| Compound | Symmetry | Case | Method | Result |
|---|---|---|---|---|
| monoclinic zirconia | P21/c, no. 14 | Mg_{Zr}-Ta_{Zr} pair | PBE0 | binding energy of the complex for (Mg_{Zr}-Ta_{Zr})^- formed from Mg_{Zr}^2- + Ta_{Zr}^+ (isolated defects minus complex) 0.51 eV; binding energy of the complex for (Mg_{Zr}-Ta_{Zr})^2- formed from Mg_{Zr}^2- + Ta_{Zr}^0 (isolated defects minus complex) 0.11 eV |
| ordered W0.5Mo0.5Se2 | P-6m2, no. 187 | V_{Se}, site 2i at 2/3 1/3 0.37, in the growth that favours it most | r2SCAN+rVV10 with HSE06 band edges | defect formation energy E^f for a mid-gap Fermi level 2.16 eV |